{"formula": "hydroxylated monoclinic ZrO2(-111) with 4.5 bridging OH nm⁻²", "case": "reaction MoCl5 → MoCl4* + Cl* at a full inhibitor layer of butanethiol (bound by BuSH + OH* → C4H9S* + H2O; 3.0 per nm²), less one molecule per cell,, 1.33 nm² supercell, gas pressure 10 Pa", "xc": "transition-state theory on rev-vdW-DF2//r2SCAN+rVV10", "remark": "not checked against measurements; from a constrained structure, not a true saddle; the true top may be higher; with estimated vibrations", "log10 k_fwd (k_fwd in s⁻¹, adsorbed reactant) at 400 °C": 4.9}
{"formula": "antiparallel bilayer of GaSe-type AlTe on InSe in AbbA AccA stacking", "case": "stacking notation starts at the bottom, capitals mark anions, common in-plane lattice imposed on the layers", "xc": "optB86b-vdW", "remark": "not checked against measurements", "electrostatic potential step Δφ across the slab (vacuum above minus below) [mV]": 112.1}